First-principles data

| Formula | Space group | Case | Functional | Remark | Result |
|---|---|---|---|---|---|
| 4H-silicon carbide | - | (Ge_Si + Mg_Si) complex, on the hexagonal site of Si and the quasi-cubic site of Si, net spin 2 μB at charge 0 and 1 μB at charge -1 | HSE06 | the pair isn't bound at some charges | transition level above valence band (0/-1) 0.68 eV; transition level below conduction band (0/-1) 2.46 eV |
| α-quartz GeO2 | P3121 | interstitial Pd | r2SCAN with HSE06 band edges | a lower state may be missing; less sure for a partly filled d or f shell; an unsure finite-size correction; the host's gap may be too narrow | transition level above valence band (+3/+2) 1.07 eV; transition level below conduction band (+3/+2) 4.41 eV; transition level above valence band (+2/+1) 1.74 eV; transition level below conduction band (+2/+1) 3.74 eV |
| monoclinic hafnium oxide | P2₁/c, No. 14 | (Sn_Hf + Liᵢ) complex, net spin 1 μB at charge 0 and 0 μB at charge -1, in a metastable form at charge 0 | HSE06 | one charge is never the lowest (negative U) | transition level above valence band (0/-1) 4.02 eV; transition level below conduction band (0/-1) 1.70 eV |